Simulation summary

r2SCAN meta-GGA gives lanthanum nickel copper germanide (LaNi$_3$Cu$_2$Ge$_3$) in Cmcm a volume of 15.3 Å³ per atom.

r2SCAN+U predicts that chromium vanadium oxide (CrVO$_3$) in R3c has a density of 5.05 g/cm³ and an energy above competing phases of 7 meV/atom.